According to ΔSCF with r2SCAN, strained hBN:C,Be [ε = (+0.8, +1.8)%, C_B at (-1,-1), (0,0), (1,0), (1,1), C_N at (-1,-1), (0,0), (1,0) and Be_B at (0,-1)] has an E(triplet) − E(ground state) of 2.47 eV.